1. tetragonal Cd<sub>2</sub>ZnTe<sub>3</sub> (space group I-4m2, #119): DFT (PBEsol) cell volume per atom 32.0 Å³ per atom
2. monoclinic ZrTiSi<sub>4</sub> (space group C2/m, #12): DFT (PBEsol) cell volume per atom 15.1 Å³ per atom